When W in hcp Ru at the symmetric tilt grain boundary with boundary plane (11-23) and rotation axis [1-100] (area per solute atom of 0.83 nm²) is calculated with r²SCAN (remark: not checked against measurements; the host has moments that may be an artifact), the free-surface segregation energy from a substitutional site in bulk Ru (negative if bound) (solute left where the cleavage finds it) is 0.28 eV.